Calculated properties

Formula & Symmetry & System & Method & Remark & Result \\
\hline
diamond cubic Si & Fd-3m & interstitial Mg, charge +1, spin 1/2, about Td symmetry, nucleus: Si with 4 Si at 2.36 Å, 4.73 Å from the atom with the most spin, mean of 4 alike & DD-PBE0 on HSE06 geometries & probably depends on the cell's size; sensitive to the k-mesh & net spin on the atom (in its Voronoi cell) 0.005 electrons \\
ferroelectric orthorhombic hafnium oxide & - & Zr-on-Hf substitution, charge -1, spin 1/2, about C1 symmetry, nucleus: Hf with 7 O at 2.06 to 2.22 Å, 3.51 Å from the atom with the most spin & r2SCAN on HSE06 geometries & the electron may be partly the host's own & net spin on the atom (in its Voronoi cell) 0.017 electrons \\
zinc-blende GaP & F-43m & Hf on Ga's site, charge -1, spin 1, about C3v symmetry, nucleus: Ga with 4 P at 2.34 to 2.37 Å, 3.88 Å from the atom with the most spin, mean of 3 alike & PBEsol on HSE06 geometries & - & net spin on the atom (in its Voronoi cell) 0.020 electrons \\
zinc-blende indium phosphide & - & In on the P site, charge +3, spin 1/2, about Cs symmetry, nucleus: In with 4 P at 2.54 to 2.57 Å, 6.52 Å from the atom with the most spin, mean of 2 alike & DD-PBE0 on HSE06 geometries & this charge is never the stable one & net spin on the atom (in its Voronoi cell) 0.008 electrons \\
monoclinic ZrO2 & P21/c & vanadium (V, which isn't a vacancy) on Zr's site, charge +2, spin 1/2, about C1 symmetry, nucleus: Zr with 7 O at 2.01 to 2.32 Å, 2.15 Å from the atom with the most spin & DD-PBE0 on HSE06 geometries & a lower, rearranged state exists & net spin on the atom (in its Voronoi cell) -0.013 electrons \\
rutile tin dioxide & P4$_{2}$/mnm & complex of an Al-on-Sn substitution and an Al-on-Sn substitution, charge 0, spin 1, about C1 symmetry, nucleus: Sn with 6 O at 2.02 to 2.26 Å, 4.86 Å from the atom with the most spin & PBEsol on HSE06 geometries & not a gapped ground state in this method & net spin on the atom (in its Voronoi cell) -0.004 electrons \\
diamond-cubic Ge & Fd-3m & N on Ge's site next to interstitial O, at the measured lattice, charge 0, spin 1/2, about C1 symmetry, nucleus: Ge with 4 Ge at 2.44 to 2.45 Å, 2.45 Å from the atom with the most spin & DD-PBE0 on HSE06 geometries & - & net spin on the atom (in its Voronoi cell) 0.044 electrons \\
zircon-type hafnium silicate & - & vanadium-on-Hf substitution, charge -2, spin 3/2, about C2v symmetry, nucleus: Si with 4 O at 1.60 to 1.64 Å, 3.49 Å from the atom with the most spin, mean of 2 alike & PBEsol on HSE06 geometries & - & net spin on the atom (in its Voronoi cell) 0.004 electrons \\
4H-silicon carbide & - & complex of Si on the C site and a Ti-on-Si substitution, 4H polytype, charge -1, spin 1/2, on the quasi-cubic site of C and the quasi-cubic site of Si, about Cs symmetry, nucleus: Si with 4 C at 1.83 to 1.90 Å, 3.23 Å from the atom with the most spin, mean of 2 alike & DD-PBE0 on HSE06 geometries & - & net spin on the atom (in its Voronoi cell) 0.008 electrons \\
alpha-quartz GeO2 & P3121 & Al on Ge's site next to Si on Ge's site, charge +1, spin 1, about C1 symmetry, nucleus: Si with 4 O at 1.60 to 1.70 Å, part of the defect, 4.53 Å from the atom with the most spin & HSE06 hybrid DFT & - & net spin on the atom (in its Voronoi cell) -0.015 electrons; net s spin on the atom (in its PAW sphere) -0.004 electrons; net p spin on the atom (in its PAW sphere) -0.010 electrons; net d spin on the atom (in its PAW sphere) -0.004 electrons \\
bixbyite yttrium oxide & - & complex of an Al-on-Y substitution and H at an interstitial site, charge 0, spin 1/2, on the Y site with 6 O at a mean 2.28 Å, about C1 symmetry, nucleus: Y with 6 O at 2.20 to 2.46 Å, 3.97 Å from the atom with the most spin & PBEsol on HSE06 geometries & this charge is never the stable one & net spin on the atom (in its Voronoi cell) 0.012 electrons \\
wurtzite gallium nitride & - & complex of an As-on-N substitution and a Mn-on-Ga substitution, charge -1, spin 5/2, about C3v symmetry, nucleus: Mn with 3 N at 2.05 Å and 1 As at 2.35 Å, part of the defect and with the most spin & DD-PBE0 on HSE06 geometries & - & net spin on the atom (in its Voronoi cell) 4.414 electrons \\